Simulation summary

crystal	case	theory	remark	E$_v$-referenced 0/-1 charge-state transition energy at -2% biaxial strain in the (001) plane, most favourable orientation [eV]
Si	nitrogen–tin complex (N$_{Si}$–Sn$_{Si}$), lowest-energy configuration for each charge state	HSE	it may have changed its form	0.732